Computed values

Formula, Symmetry, Case, Functional, Remark, Result
ZnCuNi2, "C2/m, #12", on the lattice of Ir2CuZn, AM05, -, average DOS within approximately ±0.2 eV of the Fermi level 0.884 states/eV per atom; average Fermi velocity 3.369 10⁵ m/s; highest spin moment of any atom 0.000 Bohr magnetons
Ba2Zn4Al2SiGe, Amm2, -0.75% uniaxial strain along [001], HSE, -, average DOS within approximately ±0.2 eV of the Fermi level 0.301 states/eV per atom
InSiTe3, "P-31m, #162", "+2.4% biaxial strain in the (0001) plane, other dimensions held", rVV10, without LO-TO splitting, highest optical phonon frequency at Γ 449 1/cm
Al8Au3Ni, "Pm-3m, #221", -, GGA-PBEsol, -, E_f -0.46 eV atom⁻¹